Pd$_{3}$Se$_{2}$ [No. 63] by SOGGA (remark: doubtful: it includes the strain energy of another functional's geometry) → E$_{form}$ -0.25 eV atom⁻¹
SnPt$_{6}$Ba$_{2}$Ge [No. 12], neutral interstitial germanium, 30-atom supercell, referenced to the pure elements by mBEEF (remark: doubtful: it includes the strain energy of another functional's geometry) → ΔE$_{f}$ -0.11 eV
L10 NiMn by DFT (PBEsol) → magnetization M 2.15 μB/atom
ScLu$_{5}$Se$_{4}$S$_{4}$ [No. 1] by MACE-MPA-0 (machine-learned potential) → compression modulus 48 GPa
SrTe$_{3}$ [No. 113] by DFT (PBEsol) → elastic stiffness constant C$_{13}$ 21.22 GPa, elastic stiffness constant C$_{33}$ 69.47 GPa, elastic stiffness constant C$_{44}$ 22.87 GPa, Poisson's ratio (Hill) 0.253, longitudinal sound velocity v$_{l}$ (polycrystalline) 3.219 km s⁻¹, polycrystalline transverse sound velocity 1.851 km s⁻¹
Cu$_{2}$NiLa [No. 160] by DFT-LDA → density of electronic states g(E) within roughly 0.2 eV on either side of the Fermi level 0.560 states/eV per atom, mean Fermi velocity ⟨v$_{F}$⟩ 3.528 10⁵ m/s
Cu$_{2}$Co$_{5}$ [No. 166] by SevenNet-l3i5 (machine-learned potential) (remark: without LO-TO splitting) → highest-frequency Γ mode without LO–TO splitting 334 cm^-1
CaSn2S5 [Pmmn] by r²SCAN+rVV10 → E$_{form}$ -0.96 eV atom⁻¹
AgCu$_{3}$Zn$_{4}$ [No. 166] by DFT-LDA → density of electronic states g(E) within roughly 0.4 eV on either side of the Fermi level 0.261 states/eV per atom, energy of mixing ΔE$_{mix}$ (reference states: ZnAg and ZnCu, both in space group Fd-3m) 23.92 meV per atom
NiMnBaP$_{2}$ [No. 119] by r2SCAN meta-GGA → density of electronic states g(E) within roughly 0.4 eV on either side of the Fermi level 0.522 states/eV per atom, Hill-averaged shear modulus G$_{H}$ 61.60 GPa, Hill Young's modulus E$_{H}$ 151.8 GPa, elastic stiffness constant C$_{11}$ 204.4 GPa, elastic stiffness constant C$_{12}$ 50.28 GPa, elastic stiffness constant C$_{13}$ 55.45 GPa
Co$_{2}$CuTe$_{4}$ [No. 141], phosphorus replacing tellurium, 1 of 16 replaced by OFR2 (remark: doubtful: it includes the strain energy of another functional's geometry) → substitutional energy 0.42 eV
LuLi$_{2}$KSb$_{2}$(11-20) surface [No. 164], film thickness 6.9 Å by HSEsol → E$_{vac}$ − E$_{VBM}$ 4.01 eV
WZn$_{2}$MgO$_{6}$ [No. 146], indium replacing zinc (3-fold site), 1 of 8 replaced by AM05 (remark: doubtful: the moment doesn't fit the electron count, so bands are partly filled on this k-mesh) → net μ$_{spin}$ per cell 0.785 μ_B, maximum site-projected spin moment 0.168 μ_B
TiHfC$_{2}$ [No. 129], neutral hafnium vacancy defect, calculated in a cell of 32 atoms by OFR2 → density of electronic states g(E) within roughly 0.4 eV on either side of the Fermi level 0.238 states/eV per atom
SnTe$_{2}$ [No. 164], neutral tellurium-on-tin antisite defect, calculated in a cell of 27 atoms by rev-vdW-DF2 → density of electronic states g(E) within roughly 0.4 eV on either side of the Fermi level 0.577 states/eV per atom
Ag$_{3}$K$_{2}$RbC$_{6}$ [No. 12] by DFT (PBEsol) → average volume per atom 24.1 Å³ per atom
Ag$_{2}$Mn$_{2}$AsS$_{6}$(110) surface [No. 12], film thickness 15.2 Å by DFT (PBEsol) (remark: not the ground state) → WF 4.97 eV
Al$_{5}$PtTi [No. 123], neutral aluminum vacancy defect (11-fold site), calculated in a cell of 28 atoms by DFT (PBEsol) → density of electronic states g(E) within roughly 0.4 eV on either side of the Fermi level 0.466 states/eV per atom
HgCd$_{4}$S$_{4}$Se [No. 1], arsenic replacing sulfur (site 4 of 4), 1 of 16 replaced by MACE-MPA-0 (machine-learned potential) → substitutional energy 1.11 eV
SnCd$_{2}$S$_{2}$Se [No. 156], neutral selenium-on-sulfur antisite defect (next to 6 Cd), 24-atom supercell, referenced to the pure elements by PET-OMat-S+D3(BJ) (machine-learned potential) → ΔE$_{f}$ 0.25 eV
Cd$_{5}$S$_{2}$Se$_{2}$Te [No. 1], neutral tellurium-on-selenium antisite defect (site 2 of 2), 30-atom supercell, referenced to the pure elements by optB88-vdW (remark: doubtful: it includes the strain energy of another functional's geometry) → ΔE$_{f}$ 0.62 eV
Ru$_{4}$NbY$_{3}$ [No. 123], nickel replacing ruthenium (8-fold site), 1 of 16 replaced by r²SCAN+rVV10 → substitutional energy -0.20 eV
Ag$_{5}$Ca [No. 216], neutral silver vacancy defect (16-fold site), Ca-rich environment, 24 atoms per supercell by r2SCAN meta-GGA (remark: doubtful: a label or description may not fit the structure that was computed) → ΔE$_{f}$ 0.57 eV
Sn$_{2}$CdPbSe$_{4}$ [No. 10], neutral tin vacancy defect (site 2 of 2), 32-atom supercell, referenced to the pure elements by r2SCAN meta-GGA → ΔE$_{f}$ 0.59 eV